We ran r2SCAN+rVV10 on the (100) surface plane of tetragonal YAgTe2 (P-421m) (17.3 Å film) (remark: doubtful: it includes the strain energy of another functional's geometry) and found that its surface energy is 0.62 J/m². When the (0001) surface plane of β-Ge3N4 (P63/m) (7.7 Å film) is calculated with PBE+D3(BJ) (remark: doubtful: it includes the strain energy of another functional's geometry), the surface energy is 2.21 J/m². We ran DFT-PBEsol on the (11-20) surface of Ag2ClBr (R-3m) (7.9 Å film) and found that its surface energy is 0.34 J/m². We ran DFT-PBE on the (001) surface plane of rock-salt SrTe (13.4 Å film) (remark: doubtful: it includes the strain energy of another functional's geometry) and found that its surface energy is 0.28 J/m².